First-principles data

Compound; System; Functional; Remark; Result
gas-phase reaction Hf(CH3O)(MeCp)2(CH3) → Hf(CH3O)(MeCp)(CH3) + MeCp; -; RPBE//PBE0-D3(BJ); not checked against measurements; 298 K enthalpy of reaction 281.6 kJ mol⁻¹
amorphous SiO₂ with 4.1 OH/nm²; "reaction O-H* + MoF6 → O-MoF5* + HF at a full inhibitor layer of bis(dimethylamino)dimethylsilane (bound by SiMe2(NMe2)2 + H* → SiC4H12N* + C2H7N; 2.1 per nm²), 1.45 nm² cell, gas at 10 Pa"; transition-state theory on r2SCAN+rVV10; "not checked against measurements; one patch of a glass that a learned potential made; the slab has a lower form; with estimated vibrations"; "log10 of the net turnover frequency in s⁻¹ at 250 °C, neglecting competing reactions -6.0; log10 of the net turnover frequency in s⁻¹ at 400 °C, neglecting competing reactions -4.8; log10 of the net turnover frequency in s⁻¹ at 550 °C, neglecting competing reactions -4.0"